formula & method & remark & reaction threshold energy from thermochemistry at 0 K [eV] \\
\hline
gas-phase EI fragmentation pathway TaBr$_{5}$ + e⁻ → TaBr$_{4}$ + Br⁺ + 2e⁻ & r²SCAN-D4//ωB97X-D3(BJ) & not checked against measurements & 14.81 \\